Simulation summary

Formula & Space group & System & Theory & Remark & Result \\
\hline
Ga11ScGe6O30 & #1 & - & DFT-r2SCAN & - & mean distance from Ga to its 6 nearest neighbours 1.997 Å \\
NbScSr2O6 & #12 & neutral missing strontium atom, simulation box of 30 atoms & vdW-DF-C09 & doubtful: the moment doesn't fit the electron count, so bands are partly filled on this k-mesh & calculated widest gap near the Fermi level 2.951 eV; calculated gap between filled and empty levels 0.000 eV \\
BiPd9Hf2 & #123 & neutral missing palladium atom (site 3 of 4), 24-atom host supercell, chemical potentials taken from the elemental phases & PET-OMAD-S (machine-learned potential) & - & formation energy 2.30 eV \\
Rh8MoTa & #65 & - & HISS & - & density of states within about 0.4 eV of the Fermi level 0.595 states/eV per atom; energy of mixing from MoRh4 and TaRh4 in the I4/mmm structure -25.15 meV/atom \\